Simulation summary

According to LDA, NbHfSe₂Te₂ (P2/m, monoclinic) has an electronic density of states near the Fermi level (within about 0.2 eV) of 0.561 states/eV per atom. According to LDA, PdNiSi2 (P21/m) (remark: doubtful: the k-mesh, or the interpolation on it, may be too coarse) has an electronic density of states near the Fermi level (within about 0.2 eV) of 0.307 states/eV per atom. According to r²SCAN, the (101̄0) facet of Li₆AgZn (R3̄m, rhombohedral) (5.2 Å thick layer) (remark: doubtful) has an electronic density of states near the Fermi level (within about 0.2 eV) of 0.428 states/eV per atom. At the GGA-PBE level, the (111) facet of delta-titanium dihydride (23.0 Å thick layer) shows an electronic density of states near the Fermi level (within about 0.2 eV) of 0.656 states/eV per atom. At the GGA-PBEsol level, the (110) surface of MnCo (Pm-3m) (7.9 Å film) shows an electronic density of states near the Fermi level (within about 0.2 eV) of 1.212 states/eV per atom, a DOS spin polarization near E_F of 33.13 % and a largest atomic spin magnetic moment of 3.050 μ_B. According to GGA-PBE, the (110) facet of B2 RuZr (13.7 Å thick layer) has an electronic density of states near the Fermi level (within about 0.2 eV) of 0.618 states/eV per atom. According to r²SCAN, a (010) thin film of CrAs (chromium monoarsenide) (t ≈ 7 Å, outermost As atoms replaced with P) has an electronic density of states near the Fermi level (within about 0.2 eV) of 0.382 states/eV per atom, a DOS spin polarization near E_F of 78.01 % and a largest atomic spin magnetic moment of 3.330 μ_B. According to GGA-PBE, the (10-10) surface of L11 CoPt (R-3m) (5.5 Å film) has an electronic density of states near the Fermi level (within about 0.2 eV) of 1.292 states/eV per atom, a DOS spin polarization near E_F of -66.88 % and a largest atomic spin magnetic moment of 2.000 μ_B.